Computed values

AuSnBi (F-43m) by PBEsol+SOC (remark: doubtful) → density of states within about 0.2 eV of the Fermi level 0.373 states/eV per atom
monoclinic Cu₅In (C2/m, #12), +3% biaxial strain in the (001) plane by r²SCAN+SOC → density of states within about 0.2 eV of the Fermi level 0.307 states/eV per atom
trigonal Sc₂Pt₃Zn (P-3m1, #164) by SG4 → density of states within about 0.2 eV of the Fermi level 0.509 states/eV per atom
tetragonal MgGa₂Ge₂ (I4/mmm, #139) by DFT (PBEsol) → density of states within about 0.2 eV of the Fermi level 0.351 states/eV per atom, elastic constant C11 68.00 GPa, elastic constant C12 71.80 GPa, elastic constant C13 39.51 GPa, elastic constant C33 108.1 GPa, elastic constant C44 5.49 GPa
Pt2MgGa (P4/mmm) by TM → density of states within about 0.2 eV of the Fermi level 0.258 states/eV per atom, mean Fermi velocity 8.355 10⁵ m/s
tetragonal HfZrMoIr (P4mm, #99) by SCAN → density of states within about 0.2 eV of the Fermi level 0.836 states/eV per atom, mean Fermi velocity 3.338 10⁵ m/s
rhombohedral Zr₂CO (R-3m, #166), -1% uniaxial strain along [0001] by DFT (PBEsol) → density of states within about 0.2 eV of the Fermi level 0.295 states/eV per atom, mean Fermi velocity 6.996 10⁵ m/s, Drude plasma energy (mean over directions) 6.088 eV, Drude plasma energy (in the basal plane) 6.841 eV, Drude plasma energy (along c) 4.194 eV, resistivity times mean free path, ρλ (mean over directions) 11.13 10⁻¹⁶ Ω m²
orthorhombic Sc₂TiZn₃ (Cmmm, #65) by r2SCAN meta-GGA → density of states within about 0.2 eV of the Fermi level 0.582 states/eV per atom, spin polarisation near the Fermi level -13.56 %, largest spin moment on one atom 0.998 μB
trigonal NbTi₃Sb₂P₂ (P3m1, #156), +1.5% uniaxial strain along [0001] by r²SCAN+SOC → density of states within about 0.2 eV of the Fermi level 0.419 states/eV per atom
Hf2NiIr (Fm-3m) by r²SCAN+rVV10 → density of states within about 0.2 eV of the Fermi level 0.759 states/eV per atom
tetragonal Sr₄ZnAl (P4/mmm, #123) by DFT (PBEsol) (remark: doubtful) → density of states within about 0.2 eV of the Fermi level 0.718 states/eV per atom
tetragonal Nb₃Co₄Cu (I4/mmm, #139), on the lattice of Nb3Ru4Cu by r2SCAN meta-GGA → density of states within about 0.2 eV of the Fermi level 1.055 states/eV per atom, spin polarisation near the Fermi level 19.45 %, largest spin moment on one atom 1.571 μB
orthorhombic WGa (Cmcm, #63) by HISS → density of states within about 0.2 eV of the Fermi level 0.445 states/eV per atom, mean Fermi velocity 6.036 10⁵ m/s
ZrN (P-62m) by r2SCAN meta-GGA → density of states within about 0.2 eV of the Fermi level 0.666 states/eV per atom
tetragonal ScPt₂Ni (P4/mmm, #123) by optPBE-vdW → density of states within about 0.2 eV of the Fermi level 0.791 states/eV per atom, mean Fermi velocity 2.990 10⁵ m/s, spin polarisation near the Fermi level -34.94 %, shear modulus (Hill average) 82.27 GPa, Young's modulus (Hill average) 213.6 GPa, elastic constant C11 256.5 GPa
tetragonal LaSc₂Ga₃ (P4/mmm, #123), +1.6% biaxial strain in the (001) plane, other dimensions held by HSE06 hybrid DFT → density of states within about 0.2 eV of the Fermi level 0.382 states/eV per atom, energy relative to the unstrained cell 5.407 meV/atom, mean in-plane stress, positive in tension 2.390 GPa
tetragonal Sn₃Ge₂C (I-4m2, #119) by revTPSS → density of states within about 0.2 eV of the Fermi level 0.152 states/eV per atom
Zr2TaC2 (C2/c), on the lattice of Ti2TaC2 by HSE06 hybrid DFT → density of states within about 0.2 eV of the Fermi level 0.302 states/eV per atom
Ta2V2WMo (P4mm), on the lattice of Ta2V2WCr by HISS → density of states within about 0.2 eV of the Fermi level 0.779 states/eV per atom
Rb2WOCl5 (I4mm), +1.5% uniaxial strain along [001] by AM05 → density of states within about 0.2 eV of the Fermi level 0.433 states/eV per atom
trigonal Pb₂SSe₂Te (P3m1, #156) by PBEsol+SOC → density of states within about 0.2 eV of the Fermi level 0.211 states/eV per atom
tetragonal TiV₃ (P4/nmm, #129) by DFT (PBEsol) → density of states within about 0.2 eV of the Fermi level 1.711 states/eV per atom
tetragonal NbNiGe (P4/nmm, #129) by WC → density of states within about 0.2 eV of the Fermi level 0.848 states/eV per atom
Co2LiSn (Fm-3m), on the lattice of Co2FeSn by HSE06 hybrid DFT → density of states within about 0.2 eV of the Fermi level 0.269 states/eV per atom, spin polarisation near the Fermi level -23.11 %, largest spin moment on one atom 1.858 μB
tetragonal SrNiGe (P4/nmm, #129) by WC → density of states within about 0.2 eV of the Fermi level 0.808 states/eV per atom
hexagonal CuAl₅ (P-62m, #189) by DFT (PBEsol) → density of states within about 0.2 eV of the Fermi level 0.406 states/eV per atom, Drude plasma energy (mean over directions) 10.06 eV, Drude plasma energy (in the basal plane) 9.453 eV, Drude plasma energy (along c) 11.17 eV, resistivity times mean free path, ρλ (mean over directions) 6.329 10⁻¹⁶ Ω m², resistivity times mean free path, ρλ (in the basal plane) 6.988 10⁻¹⁶ Ω m²
orthorhombic Hf₂Nb₂CN₂ (Imm2, #44) by DFT-LDA → density of states within about 0.2 eV of the Fermi level 0.389 states/eV per atom
tetragonal ScPtPdZn (I-4m2, #119) by HSE06 hybrid DFT → density of states within about 0.2 eV of the Fermi level 0.279 states/eV per atom, mean Fermi velocity 7.591 10⁵ m/s
rhombohedral VMo₂CrO₆ (R3, #146), at 6 GPa by HSE12s → density of states within about 0.2 eV of the Fermi level 0.317 states/eV per atom
ScTiIr2 (Cmmm), on the lattice of ScHfIr2 by WC → density of states within about 0.2 eV of the Fermi level 0.686 states/eV per atom, mean Fermi velocity 3.957 10⁵ m/s
Ca2Co3Au (R-3m), +2% biaxial strain in the (10-10) plane by DFT-LDA → density of states within about 0.2 eV of the Fermi level 0.883 states/eV per atom, spin polarisation near the Fermi level -61.91 %, largest spin moment on one atom 1.409 μB
cubic CaPdBi (F-43m, #216) by DFT-LDA → density of states within about 0.2 eV of the Fermi level 0.698 states/eV per atom, mean Fermi velocity 4.775 10⁵ m/s, shear modulus (Hill average) 28.24 GPa, Young's modulus (Hill average) 74.98 GPa, elastic constant C11 122.1 GPa, elastic constant C12 47.67 GPa